DFT results

Within r2SCAN+rVV10, PdIn6Bi2 in P-62m is found to have a ratio of absorption cross-section to particle volume for a small sphere suspended in water at wavelengths of 400 to 700 nm of 9.0 μm²/μm³ and a ratio of absorption cross-section to particle volume for a small sphere suspended in water at wavelengths of 700 to 1350 nm of 2.3 μm²/μm³.
Ni5AsSe2 in I4/mmm was studied in r2SCAN+rVV10, where its ratio of absorption cross-section to particle volume for a small sphere suspended in water at wavelengths of 400 to 700 nm equals 25 μm²/μm³ and its ratio of absorption cross-section to particle volume for a small sphere suspended in water at wavelengths of 700 to 1350 nm equals 4.1 μm²/μm³.